Fe2Ga2Se5 (space group P-3m1, #164)
functional: BEEF-vdW
remark: not the ground state
formation energy from the elements: -0.30 eV atom⁻¹

C14H10N4S4 (space group C2/m)
functional: DFT-LDA
remark: doubtful: it includes the strain energy of another functional's geometry
formation energy from the elements: 0.05 eV atom⁻¹

YPt4Ag (space group F-43m, #216)
functional: RPA@r2SCAN
remark: doubtful: it includes the strain energy of another functional's geometry
formation energy from the elements: -0.73 eV atom⁻¹

Zr2PdAu3Al2 (space group P3m1, #156)
functional: r2SCAN+rVV10
formation energy from the elements: -0.68 eV atom⁻¹

NaLi3Nb4O12 (space group Im-3m)
functional: DFT-LDA
remark: doubtful: it includes the strain energy of another functional's geometry
formation energy from the elements: -2.82 eV atom⁻¹

ordered Ba0.5Ca0.5HfO3 (space group Fm-3m, #225)
functional: HSE06 hybrid DFT
formation energy from the elements: -3.37 eV atom⁻¹

Nb2MnSe4 (space group C2/m, #12), spins ferromagnetic
functional: r2SCAN meta-GGA
remark: doubtful: it includes the strain energy of another functional's geometry
formation energy from the elements: -0.98 eV atom⁻¹

TiNb3C3 (space group R3m, #160)
functional: rMS-RPBEl
remark: doubtful: it includes the strain energy of another functional's geometry
formation energy from the elements: -0.62 eV atom⁻¹

Pd8Ge2Bi (space group C2/m, #12)
functional: DFT (PBEsol)
formation energy from the elements: -0.41 eV atom⁻¹

Ni2In (space group Fd-3m, #227)
functional: RPA@r2SCAN
formation energy from the elements: -0.05 eV atom⁻¹

ordered VZr0.5Ti0.5Si2 (space group Pm, #6)
functional: DFT (PBEsol)
formation energy from the elements: -0.63 eV atom⁻¹

In5AlP3Sb3 (space group P3m1, #156)
functional: optPBE-vdW
formation energy from the elements: -0.15 eV atom⁻¹

PtZn2Al (space group P6_3/mmc, #194)
functional: OFR2
formation energy from the elements: -0.53 eV atom⁻¹

Y3MnFeSb3O14 (space group R-3m, #166)
functional: r2SCAN meta-GGA
formation energy from the elements: -2.49 eV atom⁻¹

Co2Pt2Ni (space group Imm2, #44)
functional: DFT (PBEsol)
formation energy from the elements: -0.02 eV atom⁻¹

VWRu2Ni4Si10 (space group C2, #5)
functional: AM05
remark: doubtful: it includes the strain energy of another functional's geometry
formation energy from the elements: -0.39 eV atom⁻¹

ordered Mg0.2Zn0.8Se0.4Te0.6 (space group R3m, #160)
functional: SCAN
remark: doubtful: it includes the strain energy of another functional's geometry
formation energy from the elements: -0.65 eV atom⁻¹

Mg2Pt9Ir (space group P4/mmm, #123)
functional: r2SCAN+rVV10
formation energy from the elements: -0.38 eV atom⁻¹

MnFeSn (space group Pnma)
functional: SevenNet-l3i5 (machine-learned potential)
formation energy from the elements: 0.08 eV atom⁻¹

copper iron disulfide (space group P-4m2, #115)
functional: r2SCAN meta-GGA
remark: doubtful
formation energy from the elements: -0.23 eV atom⁻¹
observed: CuFeS2 (tetragonal, I-42d): formation enthalpy -190.4 kJ/mol, or -0.4933 eV/atom (298 K)

ordered Cs0.25K0.25Na0.5MgAs (space group I4mm, #107)
functional: WC
remark: doubtful: it includes the strain energy of another functional's geometry
formation energy from the elements: -0.70 eV atom⁻¹

Hf2Pt3SSe9 (space group Cm, #8)
functional: r2SCAN+rVV10
remark: doubtful: it includes the strain energy of another functional's geometry
formation energy from the elements: -0.86 eV atom⁻¹

RuPdGe2Si2 (space group R-3m, #166)
functional: HSE06 hybrid DFT
remark: doubtful: it includes the strain energy of another functional's geometry
formation energy from the elements: -0.20 eV atom⁻¹

Ti2TaMo5 (space group P4_2/mmc, #131)
functional: DFT-LDA
remark: doubtful: it includes the strain energy of another functional's geometry
formation energy from the elements: -0.12 eV atom⁻¹

PdPt2Al (space group P4/mmm, #123)
functional: OFR2
formation energy from the elements: -0.66 eV atom⁻¹

ordered Mg0.25Hg0.75S0.25Te0.75 (space group Amm2, #38)
functional: HSE06 hybrid DFT
formation energy from the elements: -0.42 eV atom⁻¹

La8AsP3Sb4 (space group I4/mmm)
functional: MACE-MPA-0 (machine-learned potential)
formation energy from the elements: -1.35 eV atom⁻¹

Pt5Ni3 (space group P4/mmm, #123), spins ferromagnetic
functional: DFT (PBEsol)
formation energy from the elements: -0.07 eV atom⁻¹

Mg5ZnSe3Te3 (space group P3m1, #156)
functional: PET-MAD-S 1.6 (machine-learned potential)
formation energy from the elements: -1.17 eV atom⁻¹

ZrTa2W8 (space group C2/m, #12)
functional: r2SCAN+SOC
remark: doubtful: it includes the strain energy of another functional's geometry
formation energy from the elements: -0.01 eV atom⁻¹

iron sesquisulfide (space group P2_1/m, #11)
functional: HSE06 hybrid DFT
remark: doubtful: it relaxed to a cell whose proportions differ from the given one's by over 8%
formation energy from the elements: -0.28 eV atom⁻¹

Ni2In5 (space group C2/m, #12)
functional: OFR2
remark: doubtful: it includes the strain energy of another functional's geometry
formation energy from the elements: 0.06 eV atom⁻¹